PoGa2Se4 (I4/m) by r2SCAN => lattice parameter along the a axis 7.763 Å, length of lattice vector c 6.430 Å, density 5.694 g/cm³, mean nearest-neighbour distance 2.500 Å
SnZrCl6 (R-3), uniaxial strain ε = +0.8% along [0001] by PET-MAD-S 1.6 (machine-learned potential) => softest optical mode frequency at q = 0 (negative if unstable) 35.87 cm^-1
tantalum disulphide (P-3m1), in the unit cell of TaSe2 by rev-vdW-DF2 => softest optical mode frequency at q = 0 (negative if unstable) 181.9 cm^-1
ordered Mg0.5Cd0.5S (Pmmn) by PBEsol => average electronic part of the relative permittivity 7.187, long-wavelength index of refraction (isotropic average) 2.681
BaNbP2O8 (C2/m), uniaxial strain ε = +1.5% along [100] by PBEsol => E(ε) − E(0) 0.629 meV/atom, uniaxial tensile stress (negative in compression) 0.720 GPa
SrAg2Si2 (I4/mmm), in the unit cell of SrAg2Zn2 by PBEsol => c-axis resistivity scaling figure of merit (ρ_0λ) 10.93 10⁻¹⁶ Ω m²
Al2PBi (Pmc21) by PBEsol (remark: without LO-TO splitting) => highest phonon wavenumber at q = 0 (without LO–TO splitting) 419 cm^-1
Cu3Ge (I4/mmm) by OFR2 => density of states within about 0.2 eV of the Fermi energy 0.256 states/eV per atom, mean carrier speed at the Fermi energy 8.544 10⁵ m/s
Ta4Mo3Pt (Pmmm) by LDA => density of states within about 0.4 eV of the Fermi energy 0.659 states/eV per atom
YHf2B6 (P6/mmm) by r²SCAN+D3(BJ)-ATM => calculated electronic band gap 0.0 eV
In2PtAg (P4/mmm) by PBEsol => softest optical mode frequency at q = 0 (negative if unstable) 64.80 cm^-1
BaPdO3 (P63/mmc) by r2SCAN => CBM effective mass 1.06 m_0